Computed values

- monoclinic zirconium dioxide, complex formed by N on the O site and Al on the Zr site, energetically preferred configuration in each charge state: r2SCAN (remark: not checked against measurements) algebraically smallest eigenvalue of P$_{ij}$, the elastic dipole tensor, in the +2 charge state with E$_F$ at the valence-band edge (positive if the crystal expands) -7.3 eV, middle of the three eigenvalues of the elastic dipole P, charge state q = +2, Fermi level pinned at the VBM, P > 0 for expansion 0.0 eV, maximum principal elastic dipole, charge +2, E$_F$ − E$_{VBM}$ = 0 (positive for expansion) 2.7 eV
- reaction Ni(CO)$_4$* → Ni(CO)$_3$* + CO* on Al/Ni-terminated NiAl(110) precovered with 6.4 CO per nm², slab cell with a surface area of 0.94 nm²: RPBE//rev-vdW-DF2 (remark: the clean surface was searched harder than the layer; it binds differently on the clean surface; the clean surface's value is doubtful) transition-state destabilization relative to the clean surface, both energies referenced to the gas (positive = less stable) 2.49 eV
- amorphous In-Ga-Zn oxide (In:Ga:Zn = 4:1:1), Ga atom (bonded to 4 O at 1.82 to 1.87 Å) (the 2nd highest in coupling of 3 such), defect-free, quenched sample 5: r2SCAN (remark: such values missed their lab check; a learned potential made the glass) ⁷¹Ga quadrupolar coupling constant C_Q 6.5 MHz, EFG tensor asymmetry 0.73
- elementary step Al(CH$_3$)$_3$* → Al(CH$_3$)$_2$* + CH$_3$* over the Al termination of Al$_3$Ti(110) in the presence of preadsorbed fluorine (15.0 atoms/nm²), slab cell with a surface area of 1.4 nm²: RPBE//rev-vdW-DF2 (remark: this method puts whole depositions too far uphill; the surface itself rearranges; the layer rearranges into a lower form than its reference; the layer has a lower arrangement that the search missed; may include a further rebuilding of the surface) energy of reaction with all species adsorbed separately -1.39 eV